Within r2SCAN+U, Zn3In2Te6 (No. 146) is found to have a crystal density of 5.57 g/cm^3 and an energy above the convex hull of competing phases of 19 meV per atom. Within r²SCAN, K4OsO6 (No. 167) is found to have a crystal density of 3.94 g/cm^3, an energy above the convex hull of competing phases of -48 meV per atom and a cohesive energy per atom of 4.16 eV atom⁻¹. Within r2SCAN+U, MgVO3 (P-1) is found to have a crystal density of 4.09 g/cm^3 and an energy above the convex hull of competing phases of 21 meV per atom. Within r²SCAN, CaLa2Ru6P6 (No. 71) is found to have a crystal density of 7.05 g/cm^3, an energy above the convex hull of competing phases of 2 meV per atom, a cohesive energy per atom of 5.65 eV atom⁻¹ and a density of states at the Fermi level of 0.42 per eV per atom. S4N4 (I-42m) was studied in r²SCAN, where its crystal density equals 1.88 g/cm^3, its energy above the convex hull of competing phases equals 621 meV per atom and its cohesive energy per atom equals 3.26 eV atom⁻¹. Experimentally, S4N4 (monoclinic, P21/c) has a density of 2.24 g/cm³ (291 K). Within r2SCAN+rVV10, Pr3GeN (No. 221) is found to have a crystal density of 6.93 g/cm^3, an energy above the convex hull of competing phases of 101 meV per atom and a density of states at the Fermi level of 0.54 per eV per atom. Within r²SCAN, BaFeTeO6 (No. 5) is found to have a crystal density of 5.18 g/cm^3, an energy above the convex hull of competing phases of -19 meV per atom and a cohesive energy per atom of 4.68 eV atom⁻¹. Within r²SCAN, Tm3Sc2Al3O12 (Ia-3d) is found to have a crystal density of 6.34 g/cm^3 and an energy above the convex hull of competing phases of 2 meV per atom. Within r²SCAN, Sr3Ta4O12 (No. 229) is found to have a crystal density of 7.68 g/cm^3, an energy above the convex hull of competing phases of 26 meV per atom, a cohesive energy per atom of 6.98 eV atom⁻¹ and a density of states at the Fermi level of 0.18 per eV per atom. Within r2SCAN+rVV10, Sc2AsTe (R-3m) is found to have a crystal density of 5.35 g/cm^3, an energy above the convex hull of competing phases of 39 meV per atom, a cohesive energy per atom of 5.01 eV atom⁻¹ and a density of states at the Fermi level of 0.46 per eV per atom. Sc2Cu17 (No. 194) was studied in r²SCAN, where its crystal density equals 7.95 g/cm^3, its energy above the convex hull of competing phases equals 37 meV per atom, its cohesive energy per atom equals 3.98 eV atom⁻¹ and its density of states at the Fermi level equals 0.45 per eV per atom. K2Sb4S7 (No. 15) was studied in r2SCAN+rVV10, where its crystal density equals 3.75 g/cm^3, its energy above the convex hull of competing phases equals -5 meV per atom and its cohesive energy per atom equals 3.33 eV atom⁻¹. TiMo (No. 221) (without spin polarization) was studied in r²SCAN, where its crystal density equals 7.61 g/cm^3, its cohesive energy per atom equals 5.15 eV atom⁻¹ and its density of states at the Fermi level equals 1.82 per eV per atom. Th3Hg2C (No. 59) was studied in r²SCAN, where its crystal density equals 12.17 g/cm^3, its energy above the convex hull of competing phases equals -12 meV per atom, its cohesive energy per atom equals 4.78 eV atom⁻¹ and its density of states at the Fermi level equals 0.49 per eV per atom. CaY2BeO5 (No. 62) was studied in r²SCAN, where its crystal density equals 5.08 g/cm^3, its energy above the convex hull of competing phases equals 97 meV per atom and its cohesive energy per atom equals 6.58 eV atom⁻¹. Ca4YSe5 (No. 139) was studied in r²SCAN, where its crystal density equals 4.20 g/cm^3, its energy above the convex hull of competing phases equals 10 meV per atom, its cohesive energy per atom equals 4.77 eV atom⁻¹ and its density of states at the Fermi level equals 0.16 per eV per atom. Within HSE06, TiMoN2 (No. 59) is found to have a crystal density of 7.54 g/cm^3 and an energy above the convex hull of competing phases of 26 meV per atom. Y2SbSe (R-3m) was studied in r²SCAN, where its crystal density equals 5.85 g/cm^3, its energy above the convex hull of competing phases equals 7 meV per atom, its cohesive energy per atom equals 5.04 eV atom⁻¹ and its density of states at the Fermi level equals 0.37 per eV per atom. Y2PS (No. 166) was studied in r²SCAN, where its crystal density equals 4.53 g/cm^3, its energy above the convex hull of competing phases equals -5 meV per atom, its cohesive energy per atom equals 5.79 eV atom⁻¹ and its density of states at the Fermi level equals 0.31 per eV per atom. Ca2GdO3 (No. 164) was studied in r2SCAN+rVV10, where its crystal density equals 5.71 g/cm^3, its energy above the convex hull of competing phases equals 58 meV per atom, its cohesive energy per atom equals 6.05 eV atom⁻¹ and its density of states at the Fermi level equals 0.17 per eV per atom. ErNi3Al9 (No. 155) was studied in r²SCAN, where its crystal density equals 4.75 g/cm^3, its energy above the convex hull of competing phases equals -26 meV per atom and its density of states at the Fermi level equals 0.17 per eV per atom. Within r2SCAN+rVV10, Y3NiSn3 (C2/m) is found to have a crystal density of 6.69 g/cm^3, an energy above the convex hull of competing phases of 16 meV per atom, a cohesive energy per atom of 4.86 eV atom⁻¹ and a density of states at the Fermi level of 0.50 per eV per atom. Within r²SCAN, Co5GaB2 (Immm) is found to have a crystal density of 8.13 g/cm^3, an energy above the convex hull of competing phases of 76 meV per atom, a cohesive energy per atom of 4.97 eV atom⁻¹ and a density of states at the Fermi level of 0.44 per eV per atom. Within r²SCAN, Cs5Bi2 (Ibam) is found to have a crystal density of 4.54 g/cm^3, an energy above the convex hull of competing phases of 39 meV per atom, a cohesive energy per atom of 1.61 eV atom⁻¹ and a density of states at the Fermi level of 1.12 per eV per atom.